First-principles data

compound; symmetry; system; functional; remark; result
LaPdBi2; -; (101)-oriented film, about 8 Å thick, orientation given in the ordered crystal's axes, with lead in place of the outermost bismuth; HSE; -; density of states within about 0.2 eV of the Fermi level 0.263 states/eV per atom
MnPdGa2; P4/mmm, #123; (110) surface, 5.9 Å thick; LDA; -; "density of states within about 0.2 eV of the Fermi level 0.717 states/eV per atom; spin polarisation near the Fermi level -21.84 %; largest spin moment on one atom 3.172 μB"
Ni3Au2In2; R-3m; (0001) surface, 13.3 Å film; rMS-RPBEl; -; density of states within about 0.2 eV of the Fermi level 0.539 states/eV per atom
Sr2Pt3Zn6; -; (10-10) film, about 13 Å thick (on the ordered crystal's own axes), with Au for the outermost Pt; r²SCAN-L; -; density of states within about 0.2 eV of the Fermi level 0.415 states/eV per atom
TiVInC; P63mc; -; BEEF-vdW; -; density of states within about 0.2 eV of the Fermi level 0.632 states/eV per atom
Mo2RuNi; -; (100)-oriented film, film thickness ca. 8 Å, Miller indices {110} referred to the underlying tetragonal lattice; GGA-PBEsol; -; density of states within about 0.2 eV of the Fermi level 0.902 states/eV per atom
LaSc2Ga4; Immm; (100) surface, 6.1 Å film; r²SCAN; -; density of states within about 0.2 eV of the Fermi level 0.833 states/eV per atom
LaZrPd2Sb2; -; (11-20)-oriented film, about 9 Å thick, orientation given in the ordered crystal's axes, with gadolinium in place of the outermost lanthanum; HSE; -; "density of states within about 0.2 eV of the Fermi level 0.193 states/eV per atom; spin polarisation near the Fermi level 85.90 %; largest spin moment on one atom 7.232 μB"
Y3C; Immm, #71; (010) surface, 9.9 Å thick; r²SCAN; -; density of states within about 0.2 eV of the Fermi level 0.861 states/eV per atom
Zr2TiIr2In3; Amm2, #38; -; HISS; -; density of states within about 0.2 eV of the Fermi level 0.152 states/eV per atom
Ni2Sn3; -; (0001)-oriented film, slab thickness of about 12 Å; LDA; doubtful; density of states within about 0.2 eV of the Fermi level 0.500 states/eV per atom
PtZnIn; -; (110) film, about 11 Å thick; HSE; doubtful; density of states within about 0.2 eV of the Fermi level 0.369 states/eV per atom
Ag4Sn; I4/m, #87; (101) surface, 7.1 Å thick; HSE; -; density of states within about 0.2 eV of the Fermi level 0.329 states/eV per atom
Pt4NiCu4; -; (001)-oriented film, about 7 Å thick, orientation given in the ordered crystal's axes, with gold in place of the outermost copper; HSE; doubtful; density of states within about 0.2 eV of the Fermi level 0.607 states/eV per atom
Mg4Pd3Au; R-3m, #166; -; HSE; -; density of states within about 0.2 eV of the Fermi level 0.284 states/eV per atom
LaNiSi2; -; (11-20)-oriented film, thickness t ≈ 8 Å (ordered-cell indices); vdW-DF-cx; -; density of states within about 0.2 eV of the Fermi level 0.412 states/eV per atom
BaZnIn; C2/m, #12; -; GGA-PBEsol; -; "density of states within about 0.2 eV of the Fermi level 0.773 states/eV per atom; shear modulus (Hill average) 16.65 GPa; Young's modulus (Hill average) 42.45 GPa; Poisson's ratio (Hill average) 0.275; longitudinal speed of sound in a polycrystal 2.904 km/s; transverse speed of sound in a polycrystal 1.618 km/s"
Pt3Pd2; I4/mmm, #139; (110) surface, 7.8 Å thick; rev-vdW-DF2; -; density of states within about 0.2 eV of the Fermi level 1.762 states/eV per atom
U2RuC2; I4/mmm, #139; (001) surface, 6.2 Å thick; GGA-PBEsol; -; "density of states within about 0.2 eV of the Fermi level 1.293 states/eV per atom; spin polarisation near the Fermi level 60.00 %; largest spin moment on one atom 0.804 μB"
TiRu3RhAl3; P4mm; -; r²SCAN-L; doubtful; density of states within about 0.2 eV of the Fermi level 0.582 states/eV per atom
LaInO; P4/nmm; (100) surface, 6.1 Å film; GAM; doubtful; density of states within about 0.2 eV of the Fermi level 0.640 states/eV per atom
YRhPO; P4/nmm, #129; (100) surface, 7.8 Å thick; GGA-PBEsol; -; density of states within about 0.2 eV of the Fermi level 0.222 states/eV per atom
BaMn2Ge2; I4/mmm, #139; (101) surface, 3.8 Å thick; r²SCAN; -; "density of states within about 0.2 eV of the Fermi level 0.425 states/eV per atom; spin polarisation near the Fermi level -14.29 %; largest spin moment on one atom 3.877 μB"
V7Sn; I4/mmm, #139; (100) surface, 6.4 Å thick; r²SCAN+SOC; -; density of states within about 0.2 eV of the Fermi level 1.548 states/eV per atom
CrNi5Zn4; P4/mmm, #123; (110) surface, 3.6 Å thick; GGA-PBEsol; -; density of states within about 0.2 eV of the Fermi level 0.911 states/eV per atom
YTi2Ir2; I4/mmm, #139; (100) surface, 6.3 Å thick; r²SCAN; -; density of states within about 0.2 eV of the Fermi level 1.091 states/eV per atom
InSn2Te4; I-42d, #122; (110) surface, 7.4 Å thick; MS-PBEl; -; density of states within about 0.2 eV of the Fermi level 0.384 states/eV per atom
Ti2Sn3Se10; C2/m, #12; isolated sheet, 1 layer thick; HSE06+D3(BJ); doubtful; density of states within about 0.2 eV of the Fermi level 0.163 states/eV per atom
MgY3Pd2CuAl2; Amm2; (010) surface, 18.5 Å film; rMS-RPBEl; -; density of states within about 0.2 eV of the Fermi level 0.655 states/eV per atom
NbMnRuIr; F-43m, #216; -; TM; -; "density of states within about 0.2 eV of the Fermi level 0.335 states/eV per atom; mean Fermi velocity 4.116 10⁵ m/s; spin polarisation near the Fermi level 22.97 %; largest spin moment on one atom 3.716 μB"
MnBiO4; Cmmm; -; GGA-PBEsol; -; "density of states within about 0.2 eV of the Fermi level 0.309 states/eV per atom; spin polarisation near the Fermi level 5.22 %; largest spin moment on one atom 2.570 μB"
Hf4NbZn5; P4/mmm, #123; -; r²SCAN+SOC; doubtful; density of states within about 0.2 eV of the Fermi level 0.415 states/eV per atom